First-principles data

We ran r²SCAN+rVV10 on an Al atom (bonded to 3 H and N, and to O of the surface) of intact adsorbed AlH3(NMe3) on hydroxyl-covered (0001) face of alpha-Al₂O₃ bearing 15.3 bridged OH groups per square nanometre (coverage 0.73 per nm²) and found that its length of the shortest aluminum–hydrogen bond is 1.62 Å, its maximum Al–H bond length is 1.64 Å, its length of the Al–N bond is 2.22 Å, its r(Al_ads–O_surf) is 1.99 Å and its Δz above the uppermost heavy atom of the adsorbate-free surface is 2.1 Å.